NaCu3MnSe4 (space group P-43m) by r²SCAN -> magnetic moment 0.33 μB/atom
MnNi3Rh4 (space group Pmma) by r²SCAN -> mean Bader charge (Mn) 0.84 e, mean Bader charge (Ni) 0.15 e, mean Bader charge (Rh) -0.32 e